First-principles data

## CoPd (Pm-3m)
DFT (PBEsol) results
net magnetic moment μ: 1.13 μ_B/atom
experimental value: CoPd (Fm-3m): saturation moment per atom = 1.16 μB (extrapolated to 0 K and infinite field, magnetic induction)

## BaMnSb2 (I-4m2), at 8 GPa
r2SCAN+rVV10 results
net magnetic moment μ: 0.00 μ_B/atom

## CsRbV2F10 (Pmc21)
r2SCAN meta-GGA results
net magnetic moment μ: 0.00 μ_B/atom

## SiTiN2F2 (Cmmm), on the lattice of SiGeN2F2
PBE+D3(BJ) results
remark: doubtful
net magnetic moment μ: 0.06 μ_B/atom

## FeNi2Ge (P4/mmm), +2% biaxial strain in the (001) plane
DFT-LDA results
remark: not the ground state
net magnetic moment μ: 0.59 μ_B/atom

## LuFeBC (P4mm), on the lattice of ScFeBC
DFT (PBEsol) results
net magnetic moment μ: 0.35 μ_B/atom

## HfVN2 (P4/mmm)
r2SCAN meta-GGA results
remark: not the ground state; doubtful
net magnetic moment μ: 0.53 μ_B/atom

## TiN (P-6m2), on the lattice of WN
r2SCAN meta-GGA results
net magnetic moment μ: 0.44 μ_B/atom

## Sr2MnCoO6 (P4/mmm), -0.8% biaxial strain in the (100) plane
DFT-LDA results
net magnetic moment μ: 0.47 μ_B/atom

## MgMn2S4 (Fd-3m), -4.5% uniaxial strain along [110]
DFT-LDA results
net magnetic moment μ: 0.57 μ_B/atom

## W2MnFe (P4/mmm)
WC results
net magnetic moment μ: 0.57 μ_B/atom

## Fe2Co3Ni3 (Pmmm), +4.5% biaxial strain in the (001) plane
r2SCAN meta-GGA results
net magnetic moment μ: 1.71 μ_B/atom

## KNa7Ni2O6 (C2/m)
PBE+U results
net magnetic moment μ: 0.00 μ_B/atom

## CdMnSe2 (R-3m)
DFT (PBE) results
net magnetic moment μ: 0.00 μ_B/atom

## Nb3V2N5 (C2/m)
DFT (PBE) results
remark: not the ground state
net magnetic moment μ: 0.16 μ_B/atom

## HfCoPtSi2 (Cmme)
SCAN results
net magnetic moment μ: 0.18 μ_B/atom